Computed values

[HSE06 on r2SCAN geometries] amorphous In-Zn oxide (In:Zn = 5:1), O atom (bonded to 4 In; 3.60 Å from the defect) at an O vacancy (charge +2; the missing O was bonded to 2 In and 1 Zn; nearest metals Zn at 2.3 Å, In at 2.5 Å, In at 2.9 Å, Zn at 3.2 Å and In at 3.2 Å) (remark: such values missed their lab check; a learned potential made the glass): oxygen-17 quadrupolar coupling C_Q = 3.63 MHz
[BEEF-vdW on rev-vdW-DF2 geometries] clean Ir(111), ordered monolayer of the thiol C6H6S (R-SH → RS* + ½ H2, R = phenyl), areal density 4.49 nm⁻², 2-molecule supercell (remark: not checked against measurements): surface work function prior to functionalisation = 5.72 eV
[r2SCAN-D4/SMD//B3LYP-D4 with no outer waters and a literature proton hydration energy] the aqueous half-reaction [WOCl2(OH)2(H2O)]⁻ + e⁻ ⇌ [WCl2(OH)4]²⁻ (remark: the same calculation in ωB97M-V/SMD missed its lab check; the method's mean absolute error on like measurements is 0.26 V): standard potential E° vs. SHE = -1.51 V
[rev-vdW-DF2] the reaction Rh(EtCp)(chd)* + O* → Rh(cyclo[CH2CHCHCHCHCH])(EtCp)* + OH* on Rh(211) precovered with 7.9 O per nm², 1.78 nm² cell, chd: 1,3-cyclohexadiene (remark: this method missed its lab check on clean surfaces' barriers; the surface itself rearranges; the layer rearranges into a higher form than its reference, and a lower one may exist; the barrier may be too low, as DFT didn't follow the whole path; the clean surface's cell may differ in width): E_TS(covered) − E_TS(clean), both relative to the gas phase = 1.91 eV
[DFT-r2SCAN] hexagonal Re (P63/mmc, no. 194), free-standing (10-10) slab, 3.11 nm thick,, 26 atomic planes, top and bottom Re-terminated, each 0.80 Å from the next plane inward as cut, 300 K, [1-210] transport direction, from projections on atom-centered spheres: relative contribution of atomic layer 1 from the top to the ballistic conductance = 6.0 %, relative contribution of atomic layer 2 from the top to the ballistic conductance = 4.2 %, relative contribution of atomic layer 3 from the top to the ballistic conductance = 4.3 %, relative contribution of atomic layer 4 from the top to the ballistic conductance = 3.4 %, relative contribution of atomic layer 5 from the top to the ballistic conductance = 3.5 %, relative contribution of atomic layer 6 from the top to the ballistic conductance = 3.5 %
[ωB97M-V//ωB97X-D3(BJ)] breakup of the loosely bound anionic complex TiCl4(PH3)⁻ into free Cl⁻ and neutral TiCl3(PH3) in vacuum (remark: not checked against measurements; unsure, as CCSD(T) disagrees): D(0 K) = 2.58 eV
[r2SCAN+rVV10] Si(100)-(2×1), with one Cl on each dimer atom, etch step ClF3(g) → ClF (near the surface, with no covalent bond to it) + F (held as an anion, near the surface but with no covalent bond to it) + F (on the site's own Si), with the surface's Si-Si parted (the first reaction of ClF3 near the Si-Si dimer bond of (*Si)2(*SiCl)SiCl), 1.18 nm² cell: scissile F–Cl bond length in the transition structure = 2.06 angstrom
[r2SCAN+rVV10] amorphous InGaZnO4, reaction In-O + NH3 → In-NH2 + H-O of one molecule with one In-O bond, at one 2.12 Å bond picked for a low transition state, with the attacked In bonded to 6 O, and the leaving O to 1 Zn and 2 In at angles of 116° and 138° to the bond (remark: this method missed its lab check on reaction energies; a learned potential made the glass; other bonds change too; the search is unsure in glasses with a metal): Gibbs free energy of reaction at 25 °C with each gas at 1 bar = 0.97 eV, Gibbs free energy of reaction at 400 °C with each gas at 1 bar = 1.63 eV, Gibbs free energy of reaction at 900 °C with each gas at 1 bar = 2.45 eV
[harmonic transition-state theory on optB88-vdW//rev-vdW-DF2] SiH2Cl–H bond-breaking step SiH3Cl* → SiH2Cl* + H* on Si-terminated TaSi2(10-12) with 7.9 CH3 nm⁻² preadsorbed, slab cell with a surface area of 1.53 nm² (remark: the same calculation in rev-vdW-DF2 missed its lab check on clean surfaces' barriers; the surface itself rearranges; an adsorbed state may be short-lived; it may split as it lands; the layer has a lower arrangement that the search missed): log10 k_f(200 °C) in s⁻¹ = 12.4, log10 k_f(300 °C) in s⁻¹ = 12.5, log10 k_f(400 °C) in s⁻¹ = 12.6
[PBEsol ΔSCF on HSE06 geometries] SiO2/Si0.75Ge0.25(110) system with the in-plane lattice parameter fixed to that of Si, O atom (bonded to 2 Si at 1.59 to 1.72 Å with an angle of 133°; 2.3 Å from the defect's centre; 1.2 Å into the amorphous SiO2 from the interface) at interstitial H (charge -1; 0.1 Å into the Si0.75Ge0.25 from the interface) in a stack (remark: atoms' shifts narrowly missed their lab check; one small model of the interface): O 1s core-level shift relative to the same atom in the defect-free structure = -1.11 eV, O 1s core-level shift in the initial-state approximation, with respect to the same atom in the absence of the defect = -1.10 eV, final-state contribution to the O 1s core-level shift relative to the same atom without the defect = -0.01 eV
[r2SCAN ΔSCF on r2SCAN+rVV10 geometries] Ge(100)-p(2×2) (clean, buckled dimers), C atom (bonded to 3 H and N; one of 8 alike) of intact adsorbed Hf(NMe2)4, adsorbate coverage of 0.78 per nm² (remark: not checked against measurements): core-level C 1s binding-energy shift relative to C bonded to 3 H and N in gaseous Hf(NMe2)4, a mean over 8 such atoms = 0.01 eV, C 1s ΔE_i, initial-state part, relative to C bonded to 3 H and N in gaseous Hf(NMe2)4, averaged over 8 such atoms = 1.33 eV, C 1s core-level shift, final-state (screening) term, referenced to the average over 8 C bound to 3 H and N in gaseous TDMAH = -1.32 eV
[ωB97M-V//ωB97X-D3(BJ)] reactant complex of the gas-phase abstraction Cu(P(CH3)3)(acac) + CH3 → Cu(P(CH2)(CH3)2)(acac) + CH4, doublet; acac: acetylacetonate (remark: not checked against measurements): ΔH(298 K) relative to separated reactants = -61.4 kJ mol⁻¹
[transition-state theory with Eckart tunneling on ωB97M-V//ωB97X-D3(BJ)] the gas-phase protolysis Co(EtCp)2 + CH3OH → Co(CH3O)(EtCp) + EtCpH, EtCpH: 1-ethylcyclopentadiene (remark: this method missed its lab check on rates; needs a change of spin, so may be far slower; another path, which needs no crossing of spins, may set the rate): log10(k/k_coll) at 100 °C, quartet path, high-pressure limit = -13.6, log10(k/k_coll) at 200 °C, quartet path, high-pressure limit = -11.8, log10(k/k_coll) at 300 °C, quartet path, high-pressure limit = -10.6, log10(k/k_coll) at 400 °C, quartet path, high-pressure limit = -9.7
[r2SCAN+rVV10] β-phase Si3N4 (0001) surface with areal densities of 6.0 NH2/nm² and 6.0 NH/nm², band of the antisymmetric N-H stretch of NH2 bonded to Hf (the lower in wavenumber of 2 such; one mode per cell) at the reacting site before the step N-HfCl(NH2)2* + NH3 → N-Hf(NH2)3* + HCl (earlier: HfCl4 binds at N-H and loses Cl as HCl, then NH3 replaces the grafted group's Cl with NH2, releasing HCl (twice)), 1.5 nm² per periodic cell (remark: not checked against measurements): integrated IR absorption intensity per cell, polarised along the surface normal = 0.1 km/mol
[DFT-r2SCAN] an SnS-type monolayer of PbSnSSe (Sn and S above, Pb and Se below), in a form with the polar displacement turned along the zigzag axis, on the polar form's lattice (remark: not checked against measurements): energy referenced to the polar state = 87.32 meV per 4-atom cell
[PBE0-D3(BJ) on r2SCAN+rVV10 geometries] amorphous HfAl2O5, reaction Al-O + HCl → Al-Cl + H-O of one molecule with one Al-O bond, at one 1.99 Å bond picked for a low transition state, with the attacked Al bonded to 5 O, and the leaving O to 2 Al and 1 Hf at angles of 86° and 130° to the bond (remark: a learned potential made the glass; the molecule falls apart with no barrier): calculated supercell band gap at Γ in the product state = 6.47 eV
[ωB97M-V/SMD//B3LYP-D4] wet-etch step in which H2O2 cleaves the Al-N bond of AlF2(H2O)-NHAl(OH)2(H2O), a cluster representing AlN, in water without breaking its own O-O bond, pathway other than the lowest located, new ligand first coordinates at the metal center, 3 additional waters treated explicitly, 1 molar etchant (remark: this method missed its lab check; rough, as a constrained structure stands in for a saddle; the metal has fewer neighbors than in many solids, so may react far more easily than its film; the metal may hold too few waters; ωB97M-V's barriers on metals are below measured ones; forms with a further bridge, which can be much lower, were left out): ΔG‡(25 °C, largest rise from reactants or any earlier minimum) = 66.5 kJ mol⁻¹
[DFT-PBEsol] cubic InAs (F-43m, no. 216), (111)[11-2] shear loading, all other σ_ij = 0 (remark: the same calculation in r2SCAN missed its lab check): theoretical shear strength at the first true-stress peak = 3.14 GPa
[CCSD(T)//ωB97X-D3(BJ)] protolytic elimination of HCl from SnCl2 + CH3SH to form Sn(CH3S)Cl in the gas phase (remark: the same calculation in ωB97M-V missed its lab check on activation energies; the saddle lies below the separated products; its basis overbinds saddles with such heavy atoms, so the barrier is probably too low): ΔH‡ (298 K, singlet path, vs. separated reactants) = 10.4 kJ mol⁻¹
[RPBE ΔSCF on r2SCAN+rVV10 geometries] Mo(110)-(2×1) with 0.5 ML of O in threefold hollow sites, C atom (in C8H21N2Si; bonded to 3 H and C; one of 6 alike) of reacted SiH2(NHtBu)2 (split into C8H21N2Si (on O) and H (on Mo)), adsorbate coverage of 0.55 per nm² (remark: not checked against measurements; other products may be lower): core-level C 1s binding-energy shift (relative to C bonded to 3 H and C in gaseous SiH2(NHtBu)2, after adding the adsorbate-free surface's work function) = -0.51 eV
[rev-vdW-DF2] Ni(iPr-amd)2 adsorbed on Al/Ni-terminated NiAl(110) precovered with 12.2 Al per nm², 1.64 nm² cell, iPr-amd: N,N'-diisopropylacetamidinate (remark: this method missed its lab check on clean surfaces; the surface itself rearranges; it binds differently on the clean surface): change in adsorbate binding energy from the clean surface (positive = weakened, negative = strengthened) = -1.41 eV
[DFT-r2SCAN] an extra Rh atom in amorphous Ga2O3, mean over cells' lowest sites (remark: not checked against measurements; a learned potential made the glass): charge-state transition level (3+/2+) referenced to the VBM = 0.89 eV, charge-state transition level (2+/+) referenced to the VBM = 1.60 eV
[r2SCAN+rVV10] Sb_5 cluster adsorbed on Al(111), lowest in energy among the heaped or upright isomers: shortest Sb-Sb distance in the cluster = 2.88 angstrom, d_min(Al_surf) = 2.70 angstrom, net spin magnetisation of the cluster by Hirshfeld partitioning = 0.0 μ_B, cluster adhesion energy referenced to the unrelaxed gas-phase cluster in its supported shape (positive means bound) = 8.41 eV
[binary-encounter-Bethe (BEB) theory on Hartree-Fock orbitals with an ωB97M-V threshold] gaseous PMe2(SiMe3), name: dimethyl(trimethylsilyl)phosphine (remark: not checked against measurements): σ_ion (total, electron impact, 70 eV) = 21.7 Å², σ_ion (total, electron impact, 100 eV) = 20.7 Å², σ_ion (total, electron impact, 200 eV) = 15.9 Å², σ_ion (total, electron impact, 500 eV) = 9.10 Å², σ_ion (total, electron impact, 1000 eV) = 5.46 Å²
[PBEsol on rescaled r2SCAN geometries] V2AlC (P63/mmc), interstitial Cl, under 1 bar of Cl2, if no compound forms (remark: not checked against measurements): log10 of the chlorine solubility (atoms per host atom) at 100 °C = -46.2, log10 of the chlorine solubility (atoms per host atom) at 400 °C = -28.1, log10 of the chlorine solubility (atoms per host atom) at 800 °C = -19.6
[rev-vdW-DF2 on r2SCAN+rVV10 geometries] single Nb atom on freestanding monolayer 1H-MoSe2 with an O_Se substitutional defect in the upper face (remark: the same calculation in r2SCAN+rVV10 missed its lab check; the highest hop lies on one face, not in the crossing): transition-state energy for penetration relative to the free atom = -2.33 eV, relative energy of the pass-through transition state (zero: adatom on pristine sheet) = 0.13 eV
[transition-state theory with Eckart tunneling on PBE0-D3(BJ)//ωB97X-D3(BJ)] formation of CoH(SiH2Cl)Cl(PF3)3 from CoH(PF3)3 and SiH2Cl2 by gas-phase oxidative addition (remark: the same calculation in ωB97M-V missed its lab check on rates; overstated, as the saddle lies below the reactants; may be far slower at low pressure): log₁₀ of the rate coefficient in cm³ molecule⁻¹ s⁻¹ at 100 °C in the high-pressure limit = -14.6, log₁₀ of the rate coefficient in cm³ molecule⁻¹ s⁻¹ at 200 °C in the high-pressure limit = -15.0, log₁₀ of the rate coefficient in cm³ molecule⁻¹ s⁻¹ at 300 °C in the high-pressure limit = -15.2, log₁₀ of the rate coefficient in cm³ molecule⁻¹ s⁻¹ at 400 °C in the high-pressure limit = -15.3
[DFT-HSE06] complex of chlorine with a Si dangling bond (back-bonded to 2 Si + 1 O) in the near-interface region of SiO2 on Si(001), distance from interface 1 into the Si: 1.3 Å (remark: one site in one model; the site was built around H, so may be tight; a lower structure may be missing; not checked against measurements): passivation reaction energy referenced to molecular Cl2 (E_F at Si mid-gap, negative = exothermic) = -2.96 eV, reaction energy for passivation by HCl with release of 1/2 H2 (E_F at Si mid-gap, negative = exothermic) = -1.98 eV
[HSE06 on r2SCAN geometries] amorphous InGaZnO_x (In/Ga/Zn molar ratio 5/1/6), O atom (of a hydroxyl; neighbours Zn at 1.98 Å (which has 4 O), Zn at 2.00 Å (4 O), In at 2.20 Å (5 O); H at 1.007 Å; 1.01 Å from the defect) at interstitial H (charge +1; as a hydroxyl; nearest metals Zn at 2.4 Å, Zn at 2.4 Å, In at 2.6 Å, Ga at 2.7 Å and In at 2.9 Å) (remark: such values missed their lab check; a learned potential made the glass): oxygen-17 quadrupolar coupling C_Q = -3.39 MHz, η_Q = 0.73
[HSE06 band edges on the r2SCAN+rVV10 line-up] polar tetragonal (P4mm) BaTiO3(001) slab between the (001) faces of two short-circuited platinum electrodes, 17 cation planes (TiO2 termination), fcc Pt in-plane strained to match the film, abrupt single-domain, top-side terminal cations entirely replaced by Nb, P up with the top interface on its head side (remark: this method missed its lab check): n-type SBH (polarization away from the interface) = 0.81 eV, electron Schottky barrier height with polarization pointing toward the interface = 1.10 eV, hole SBH at the interface on the tail side of the polarization vector = 2.53 eV, Schottky barrier for holes Φ_Bp (P toward the contact) = 2.24 eV
[ωB97M-V/SMD//B3LYP-D4] aqueous cleavage of the Si-Sb bond of SiH2(OH)-SbH2 (a cluster model of antimony-doped silicon) by acid hydrolysis with H3O⁺, explicit solvation by 3 further H2O, 1 mol dm⁻³ etchant, by an associative mechanism (remark: this method missed its lab check; probably too high, as the hydronium must stay beside the bond): ΔG_RC relative to isolated reactants (T = 25 °C) = 32.3 kJ mol⁻¹, first-TS Gibbs energy measured from the separated reactants, 2 H transfers, 25 °C = 110.7 kJ mol⁻¹, ΔG for forming the first intermediate from the separated reactants at 25 °C, prior to bond cleavage = 81.2 kJ mol⁻¹, relative free energy at 25 °C of the adduct formed as the second intermediate, with the sum of the isolated reactants set to zero = 88.8 kJ mol⁻¹, Gibbs free energy of TS3 (Si-Sb bond cleavage and H transfer) relative to the separated reactants at 25 °C = 92.1 kJ mol⁻¹, G_rel of the product complex (25 °C, reference: infinitely separated reactants) = -37.4 kJ mol⁻¹
[r2SCAN on r2SCAN+rVV10 geometries] α-cristobalite SiO2(101) with 4.9 single silanols per nm², surface O atom (bonded to Si, and to Ru of the adsorbate; 0.4 Å below the adsorbate-free surface's top heavy atom) beside the adsorbed product of the step O-Ru(EtCp)* + H2O + H2O → O-Ru(OH)* + EtCpH + H2O (earlier: Ru(EtCp)(dmpd) binds at O-H and loses dmpd as Hdmpd; dmpd = 2,4-dimethylpentadienyl), coverage 0.61 per nm² (remark: the product may have lower forms): O Bader charge (ground state) = -1.38 e, atoms-in-molecules (AIM) charge on O with the core vacancy present and its charge counted = -0.82 e, ground-state spin moment on the oxygen atom = 0.14 μ_B, local spin moment m_s(O) with the core hole present = 0.04 μ_B